- the reaction cyclo[CH(O)CH2CH2CHCHCH2CH2CH]* → cyclo[CCH2CH2CH(O)CHCH2CH2CH]* + H* on Ru(0001): RPBE//rev-vdW-DF2 (remark: not checked against measurements) reaction energy with each species adsorbed separately -0.37 eV
- surface step MoBr* + H* → Mo* + HBr* on a Mo(111) surface: rev-vdW-DF2 (remark: this method puts whole depositions too far uphill) reaction energy with each species adsorbed separately 2.52 eV